BEEF-vdW run on Ag2CdGeS4 in Pmn21, vanadium substituting for Ag, 1 of 8 replaced finished: total spin moment per cell = 3.926 μ_B, largest local magnetic moment (spin contribution) = 2.634 μ_B